Calculated properties

compound  space group  method  result
La4Rh3  I-43d  DFT (r2SCAN)  bare Drude plasma energy 2.38 eV; lowest plasmon excitation energy 10.64 eV; solar-weighted absorptance of an optically thick sample 43 %; visible transmittance T_vis at a film thickness of 10 nm 20 %; average interband contribution to Im(ε) in the 800–2500 nm range 36
Ca2In3Si2  C2/m  DFT (r2SCAN)  bare Drude plasma energy 4.80 eV; minimum unscreened plasma energy over polarizations 4.04 eV; lowest plasmon excitation energy 12.67 eV; plasmonic quality factor −ε_1/ε_2 at 633 nm 0.27; solar-weighted absorptance of an optically thick sample 35 %; visible transmittance T_vis at a film thickness of 10 nm 20 %
CaLa3In12  P4/mmm  DFT (r2SCAN)  bare Drude plasma energy 5.34 eV; minimum unscreened plasma energy over polarizations 5.04 eV; lowest plasmon excitation energy 11.70 eV; plasmonic quality factor −ε_1/ε_2 at 633 nm 1.0; solar-weighted absorptance of an optically thick sample 26 %; visible transmittance T_vis at a film thickness of 10 nm 22 %
CaGa2Al4  Cmmm  DFT (r2SCAN)  bare Drude plasma energy 6.37 eV; minimum unscreened plasma energy over polarizations 4.87 eV; lowest plasmon excitation energy 14.21 eV; plasmonic quality factor −ε_1/ε_2 at 633 nm 0.19; solar-weighted absorptance of an optically thick sample 30 %; visible transmittance T_vis at a film thickness of 10 nm 11 %
TiPdAgAl  F-43m  DFT (r2SCAN)  bare Drude plasma energy 3.36 eV; lowest plasmon excitation energy 13.18 eV; threshold photon energy ħω_ib for interband absorption 0.31 eV; solar-weighted absorptance of an optically thick sample 49 %; visible transmittance T_vis at a film thickness of 10 nm 33 %; average interband contribution to Im(ε) in the 800–2500 nm range 32
CoSnSb  F-43m  DFT (r2SCAN)  bare Drude plasma energy 4.19 eV; lowest plasmon excitation energy 16.74 eV; solar-weighted absorptance of an optically thick sample 48 %; visible transmittance T_vis at a film thickness of 10 nm 26 %; average interband contribution to Im(ε) in the 800–2500 nm range 24
LaPt3Ga2  P6/mmm  DFT (r2SCAN)  bare Drude plasma energy 5.67 eV; minimum unscreened plasma energy over polarizations 3.72 eV; lowest plasmon excitation energy 13.10 eV; plasmonic quality factor −ε_1/ε_2 at 633 nm 0.12; solar-weighted absorptance of an optically thick sample 39 %; visible transmittance T_vis at a film thickness of 10 nm 33 %
Sr3InO  P6_3/mmc  r2SCAN+rVV10  bare Drude plasma energy 2.10 eV; minimum unscreened plasma energy over polarizations 1.82 eV; lowest plasmon excitation energy 0.94 eV; width of the transparent region above the plasmon frequency 0.00 eV; solar-weighted absorptance of an optically thick sample 58 %; visible transmittance T_vis at a film thickness of 10 nm 39 %
SrTa2Ir2  I4/mmm  DFT (r2SCAN)  bare Drude plasma energy 3.87 eV; minimum unscreened plasma energy over polarizations 2.84 eV; lowest plasmon excitation energy 14.64 eV; solar-weighted absorptance of an optically thick sample 51 %; visible transmittance T_vis at a film thickness of 10 nm 33 %; width of the photon-energy range with hyperbolic dispersion 0.00 eV
Ba3Pt4Zn2In2  P-3m1  DFT (r2SCAN)  bare Drude plasma energy 3.50 eV; minimum unscreened plasma energy over polarizations 2.53 eV; lowest plasmon excitation energy 6.57 eV; plasmonic quality factor −ε_1/ε_2 at 633 nm 0.27; solar-weighted absorptance of an optically thick sample 44 %; visible transmittance T_vis at a film thickness of 10 nm 32 %
ordered BaAg2Sb1.5As0.5  P-4m2  r2SCAN+rVV10  bare Drude plasma energy 3.92 eV; minimum unscreened plasma energy over polarizations 1.99 eV; lowest plasmon excitation energy 11.38 eV; solar-weighted absorptance of an optically thick sample 51 %; visible transmittance T_vis at a film thickness of 10 nm 39 %; width of the photon-energy range with hyperbolic dispersion 0.18 eV
Mg2Bi  I4/mmm  DFT (r2SCAN)  bare Drude plasma energy 3.30 eV; minimum unscreened plasma energy over polarizations 2.87 eV; lowest plasmon excitation energy 12.77 eV; solar-weighted absorptance of an optically thick sample 45 %; visible transmittance T_vis at a film thickness of 10 nm 17 %; width of the photon-energy range with hyperbolic dispersion 0.00 eV
Y2PtAl  P21/m  DFT (r2SCAN)  bare Drude plasma energy 3.00 eV; minimum unscreened plasma energy over polarizations 2.20 eV; lowest plasmon excitation energy 13.16 eV; plasmonic quality factor −ε_1/ε_2 at 633 nm 0.46; solar-weighted absorptance of an optically thick sample 42 %; visible transmittance T_vis at a film thickness of 10 nm 38 %
ordered Hf0.125Zr0.875  Immm  DFT (r2SCAN)  bare Drude plasma energy 2.87 eV; minimum unscreened plasma energy over polarizations 2.70 eV; lowest plasmon excitation energy 16.36 eV; plasmonic quality factor −ε_1/ε_2 at 633 nm 0.14; solar-weighted absorptance of an optically thick sample 38 %; visible transmittance T_vis at a film thickness of 10 nm 19 %
Ca3Pd4Sb2  C2/m  DFT (r2SCAN)  bare Drude plasma energy 3.03 eV; minimum unscreened plasma energy over polarizations 0.65 eV; lowest plasmon excitation energy 11.06 eV; plasmonic quality factor −ε_1/ε_2 at 633 nm 0.24; solar-weighted absorptance of an optically thick sample 47 %; visible transmittance T_vis at a film thickness of 10 nm 39 %
LaAg3Si2  C2/m  DFT (r2SCAN)  bare Drude plasma energy 3.56 eV; minimum unscreened plasma energy over polarizations 2.63 eV; lowest plasmon excitation energy 12.77 eV; solar-weighted absorptance of an optically thick sample 46 %; visible transmittance T_vis at a film thickness of 10 nm 29 %; width of the photon-energy range with hyperbolic dispersion 0.00 eV